First-principles data

Compound	Case	Method	Remark	Result
reaction MoCp(CO)2(NO)* → Mo(CO)2(NO)* + (Cp)* on Mo(321)	-	RPBE//rev-vdW-DF2	it probably has a faster way to split; only an estimate, as no saddle converged; further bonds break past the saddle	barrier height from the adsorbed reactant to the transition state 1.36 eV; energy of the activated complex relative to the reactant in the gas phase -1.91 eV
elementary step Al(CH₃)₂Cl₂* + * → Al(CH₃)₂Cl* + Cl* on θ-CuAl₂(001) with Al termination	-	rev-vdW-DF2	this method missed its lab check	barrier height from the adsorbed reactant to the transition state 0.16 eV
Al(CH₃)I* fragmentation step giving AlI* + CH₃* on an Al₃Sc(111) slab with an Al/Sc mixed termination	-	rev-vdW-DF2	this method missed its lab check	barrier height from the adsorbed reactant to the transition state 1.18 eV
reaction CH2C* → CH2* + C* on Si-terminated TiSi(210) (axes b < c < a)	-	rev-vdW-DF2	this method missed its lab check	barrier height from the adsorbed reactant to the transition state 1.81 eV
the reaction Ru(cymene)(chd)* → Ru(cyclo[CH2CHCHCHCHCH])(cymene)* + H* on Ru(10-15)	chd: 1,3-cyclohexadiene, cymene: p-cymene	RPBE//rev-vdW-DF2	-	barrier height from the adsorbed reactant to the transition state 0.20 eV; energy of the activated complex relative to the reactant in the gas phase -1.85 eV
Ir–F bond cleavage in adsorbed IrF on Ir(111), leaving Ir* and F*	-	r²SCAN+rVV10//rev-vdW-DF2	the same calculation in rev-vdW-DF2 missed its lab check; the top lies below the separated reactants or products	barrier height from the adsorbed reactant to the transition state 1.42 eV
the reaction Ta((CH3)3CN)(N(CH3)2)3* → Ta(CH3C(CH2)(CH3)N)(N(CH3)2)3* + H* on Si-terminated TaSi2(10-12)	-	rev-vdW-DF2	this method missed its lab check	barrier height from the adsorbed reactant to the transition state 1.42 eV; energy of the activated complex relative to the reactant in the gas phase -0.88 eV
the reaction BCl2* → BCl* + Cl* on Ni(111)	-	rev-vdW-DF2	this method missed its lab check	barrier height from the adsorbed reactant to the transition state 0.09 eV